First-principles data

r²SCAN+rVV10 run on Sn(NMe2)4 adsorbed on α-quartz SiO2(0001) with 9.7 geminal silanols per nm², coverage 0.70 × 10¹⁴ cm⁻², molecular state (remark: at best metastable, as a reacted form is lower in r2SCAN+rVV10) finished: shortest hydrogen bond (O-H···N, from the surface's H to the acceptor) = 1.65 Å, largest change in Sn-N bond length on adsorption = 0.053 Å, largest change in C-N bond length on adsorption = 0.021 Å, largest change in C-H bond length on adsorption = -0.014 Å